First-principles data

According to DFT-PBEsol, Ag4SnSb in P4mm has a second-order elastic constant C33 of 147.6 GPa, a second-order elastic constant C44 of 5.13 GPa and an isotropic Poisson ratio (VRH) of 0.425.
According to r²SCAN+rVV10, WSn3S2Se6 in P2/m has a near-Fermi-level density of states (DOS, window half-width ≈ 0.4 eV) of 0.317 states/eV per atom.
According to AK13, SrInCuS2Se in Cmcm has an electron band mass of 0.46 m_0.
According to HSE06+D3, CClN in I4mm (at 1.5 GPa) has a calculated E_g (direct) of 6.628 eV, a second-order elastic constant C11 of 12.36 GPa, a second-order elastic constant C12 of 16.91 GPa, a second-order elastic constant C13 of 4.65 GPa, a second-order elastic constant C33 of 74.04 GPa and a second-order elastic constant C44 of -2.06 GPa.
At the hybrid DFT (HSE06) level, CuIn2Bi in R3m (at 1.5 GPa) shows a calculated bandgap of 0.00 eV.
At the DFT-PBEsol level, Cd2Zn4STe2Se3 in Cm (-1% biaxial strain in the (001) plane) shows a strain-induced change in total energy of 1.876 meV atom⁻¹ and a ⟨σ_∥⟩ (tension positive) of -1.108 GPa.
At the DFT (r2SCAN) level, Sr2Co3O3S2 in Pbam (remark: not the ground state) shows a near-Fermi-level density of states (DOS, window half-width ≈ 0.4 eV) of 0.379 states/eV per atom, a spin polarization near E_F of -32.29 % and a maximum spin magnetic moment on a single atom of 2.323 μ_B.
At the DFT (LDA) level, HfZr2S3Te3 in Cm (+2.4% biaxial strain in the (001) plane) shows a near-Fermi-level density of states (DOS, window half-width ≈ 0.2 eV) of 0.173 states/eV per atom.
According to HSE06+D3, C4Cl6 in C2/m has a volume per atom of 27.6 Å³/atom.
According to SCAN, InGaSb2 in P4/mmm (+2% uniaxial strain along [110]) has a near-Fermi-level density of states (DOS, window half-width ≈ 0.2 eV) of 0.565 states/eV per atom and an average Fermi velocity of 9.046 10⁵ m/s.
At the LAK level, RaCaScPO6 in F-43m shows an electron band mass of 1.39 m_0.
According to PET-OMat-S (machine-learned potential), CaLaCo4Ge4 in P4/mmm (remark: without LO-TO splitting) has a highest Γ-point phonon frequency of 283 cm⁻¹.